When AgCuV₃ [Cmcm] is calculated with r2SCAN+SOC, the DOS within ~0.4 eV of EF is 0.775 states/eV per atom and the V₃Ag₂–V₃Cu₂ mixing energy (I4/mmm endmembers as reference) is 53.28 meV/atom. In experiments on Si0.4Ge0.6 (alloy, amorphous), the optical gap is 1.41 eV (film, hydrogenated alloy). We ran HSE06 on ordered Si₀.₄Ge₀.₆ [Imma] and found that its computed band gap is 0.99 eV. We ran r2SCAN+D4 on KAgO2 [C2/c] (remark: without LO-TO splitting) and found that its top zone-centre optical mode is 598 1/cm. When As₂Ga₃InP₂ [Pm] is calculated with vdW-DF3-opt2 (remark: doubtful: it includes the strain energy of another functional's geometry), the formation energy is -0.29 eV/atom. When AsCuS [P3̄m1] (-2.4% biaxial strain in the (10-10) plane, other dimensions held) is calculated with r²SCAN, the softest optical mode frequency at q = 0 (negative if unstable) is 53.14 1/cm. We ran HSE06 on Sr2Sc3InO8 [Cm] (+2.25% biaxial strain in the (100) plane) and found that its computed minimum direct energy gap is 4.787 eV, its energy difference ΔE with respect to the unstrained lattice is 10.75 meV/atom and its average in-plane stress (tensile positive) is 5.833 GPa. When GaO₄ScZn [R3m] (+0.75% biaxial strain in the (0001) plane) is calculated with PBEsol, the static dielectric constant is 16.5. We ran HSE06 on Au₂BaSe₂SiTe₂ [C2] and found that its formation energy is -0.74 eV/atom. We ran SevenNet-0 (machine-learned potential) on AlAs₄Y₃ [R3m] (remark: without LO-TO splitting) and found that its top zone-centre optical mode is 272 1/cm. When In6AlP7 [I-4m2] is calculated with r²SCAN, the formation energy is -0.42 eV/atom. When Au₂K₃P₂Rb [Pm] is calculated with HSE06 (remark: doubtful), the harmonic mean of the directional hole effective masses is 1.620 m₀. When MgHfAu2 [Fm-3m] (on the lattice of MgHfPd2) is calculated with AM05, the DOS within ~0.2 eV of EF is 0.450 states/eV per atom and the Fermi-surface average of vF is 6.733 10⁵ m/s. We ran SevenNet-l3i5 (machine-learned potential) on NbPt₄ [I4/m] and found that its G_VRH is 60.52 GPa, its Young's modulus (Voigt–Reuss–Hill average) is 167.9 GPa, its C11 is 314.5 GPa, its C12 is 208.8 GPa, its C13 is 220.6 GPa and its C33 is 304.9 GPa. When TiAl3 (I4/mmm) is measured, the resistivity is 20 μΩ cm (film, approximate value). When D022 TiAl3 [I4/mmm] is calculated with r²SCAN, the ρ(300 K) is 9.5 μΩ·cm. We ran HSE06+D3(BJ) on AlGaS₂Te [Cmc2₁] and found that its harmonic mean of the directional hole effective masses is 0.366 m₀ and its largest normal-mode wavenumber at the simulation cell's Brillouin-zone center is 382.5 1/cm. We ran r²SCAN on AlSr₂Zn₃ [P6̄m2] and found that its DOS within ~0.2 eV of EF is 0.626 states/eV per atom, its isotropically averaged Drude plasma energy is 4.936 eV, its in-plane Drude plasma frequency is 5.203 eV, its free-carrier plasma energy in the c direction is 4.354 eV, its orientationally averaged ρλ figure of merit is 12.95 10⁻¹⁶ Ω m² and its ρ0λ within the basal plane is 11.71 10⁻¹⁶ Ω m².